DFT results

We ran r²SCAN shifted to the HSE06 gap on AgPtF₅ (space group C2/c, No. 15) and found that its theoretical absorption onset energy minus bandgap is 0.01 eV, its E_onset (direct absorption, α = 10/μm) is 1.46 eV, its α_dir(589 nm) is 9.1 per μm and its ideal solar cell efficiency for a 0.5 μm thick absorber with direct absorption only is 33.1 %.
We ran r²SCAN+rVV10 shifted to the HSE06 gap on Ba₂Ca₂Sb₂S (space group I4/mmm, No. 139) and found that its theoretical absorption onset energy minus bandgap is 0.02 eV, its E_onset (direct absorption, α = 10/μm) is 2.07 eV, its α_dir(589 nm) is 10 per μm and its ideal solar cell efficiency for a 0.5 μm thick absorber with direct absorption only is 31.4 %.
We ran r²SCAN shifted to the HSE06 gap on Li₂PmSmSe₄ (space group P2/m, No. 10) (remark: 4f levels left out) and found that its theoretical absorption onset energy minus bandgap is 0.98 eV, its E_onset (direct absorption, α = 10/μm) is 3.22 eV, its α_dir(589 nm) is 0.00 per μm and its ideal solar cell efficiency for a 0.5 μm thick absorber with direct absorption only is 2.1 %.
We ran r²SCAN shifted to the HSE06 gap on Ag₂AsS₂ (space group Pc, No. 7) and found that its theoretical absorption onset energy minus bandgap is 0.44 eV, its E_onset (direct absorption, α = 10/μm) is 2.55 eV, its α_dir(589 nm) is 4.1 per μm and its ideal solar cell efficiency for a 0.5 μm thick absorber with direct absorption only is 21.9 %.
We ran r²SCAN+rVV10 shifted to the HSE06 gap on Tl₃SmHo₂S₆ (space group C2/m, No. 12) (remark: 4f levels left out) and found that its theoretical absorption onset energy minus bandgap is 1.05 eV, its E_onset (direct absorption, α = 10/μm) is 3.67 eV, its α_dir(589 nm) is 0.00 per μm and its ideal solar cell efficiency for a 0.5 μm thick absorber with direct absorption only is 2.0 %.
When Tl₂Cr₂GeS₆ (space group C2/m, No. 12) is calculated with r²SCAN shifted to the HSE06 gap, the theoretical absorption onset energy minus bandgap is 0.43 eV, the E_onset (direct absorption, α = 10/μm) is 2.32 eV, the α_dir(589 nm) is 5.5 per μm and the ideal solar cell efficiency for a 0.5 μm thick absorber with direct absorption only is 20.6 %.
When CsHg₂UI₆ (space group R-3, No. 148) is calculated with r²SCAN+U shifted to the HSE06 gap, the theoretical absorption onset energy minus bandgap is 0.02 eV, the E_onset (direct absorption, α = 10/μm) is 1.92 eV, the α_dir(589 nm) is 13 per μm and the ideal solar cell efficiency for a 0.5 μm thick absorber with direct absorption only is 28.1 %.
When BaAg₂SiTe₂S₂ (space group C2, No. 5) is calculated with r²SCAN+rVV10 shifted to the HSE06 gap, the theoretical absorption onset energy minus bandgap is 1.24 eV, the E_onset (direct absorption, α = 10/μm) is 2.99 eV, the α_dir(589 nm) is 0.45 per μm and the ideal solar cell efficiency for a 0.5 μm thick absorber with direct absorption only is 10.6 %.
We ran r²SCAN shifted to the HSE06 gap on AcAlRuO₆ (space group P-31c, No. 163) and found that its theoretical absorption onset energy minus bandgap is 0.05 eV, its E_onset (direct absorption, α = 10/μm) is 1.68 eV, its α_dir(589 nm) is 5.8 per μm and its ideal solar cell efficiency for a 0.5 μm thick absorber with direct absorption only is 29.8 %.
When Sc2PaMoO8 (space group Cmmm) is calculated with r²SCAN shifted to the HSE06 gap, the theoretical absorption onset energy minus bandgap is 0.25 eV, the E_onset (direct absorption, α = 10/μm) is 3.76 eV, the α_dir(589 nm) is 0.00 per μm and the ideal solar cell efficiency for a 0.5 μm thick absorber with direct absorption only is 11.1 %.
When InSe (space group Pnnm) is calculated with r²SCAN+rVV10 shifted to the HSE06 gap, the theoretical absorption onset energy minus bandgap is 0.69 eV, the E_onset (direct absorption, α = 10/μm) is 2.22 eV, the α_dir(589 nm) is 7.9 per μm and the ideal solar cell efficiency for a 0.5 μm thick absorber with direct absorption only is 14.0 %.
We ran r²SCAN shifted to the HSE06 gap on CaZrS₃ (calcium zirconium sulfide) (space group Pnma, No. 62) and found that its theoretical absorption onset energy minus bandgap is 0.16 eV, its E_onset (direct absorption, α = 10/μm) is 2.54 eV, its α_dir(589 nm) is 0.00 per μm and its ideal solar cell efficiency for a 0.5 μm thick absorber with direct absorption only is 17.0 %.
We ran r²SCAN+rVV10 shifted to the HSE06 gap on K₂TiBr₄F₂ (space group C2/m, No. 12) and found that its theoretical absorption onset energy minus bandgap is 0.41 eV, its E_onset (direct absorption, α = 10/μm) is 3.05 eV, its α_dir(589 nm) is 0.00 per μm and its ideal solar cell efficiency for a 0.5 μm thick absorber with direct absorption only is 5.9 %.
We ran r²SCAN+rVV10 shifted to the HSE06 gap on Ba₃InSb₃ (space group Cmce, No. 64) and found that its theoretical absorption onset energy minus bandgap is 0.33 eV, its E_onset (direct absorption, α = 10/μm) is 1.71 eV, its α_dir(589 nm) is 21 per μm and its ideal solar cell efficiency for a 0.5 μm thick absorber with direct absorption only is 18.3 %.
We ran r²SCAN+rVV10 shifted to the HSE06 gap on EuYAuTe₃ (space group Cmcm, No. 63) and found that its theoretical absorption onset energy minus bandgap is 0.29 eV, its E_onset (direct absorption, α = 10/μm) is 2.52 eV, its α_dir(589 nm) is 8.4 per μm and its ideal solar cell efficiency for a 0.5 μm thick absorber with direct absorption only is 24.3 %.
We ran r²SCAN+U shifted to the HSE06 gap on Y₂V₂O₇ (space group P-1, No. 2) and found that its theoretical absorption onset energy minus bandgap is 0.09 eV, its E_onset (direct absorption, α = 10/μm) is 1.76 eV and its ideal solar cell efficiency for a 0.5 μm thick absorber with direct absorption only is 20.3 %.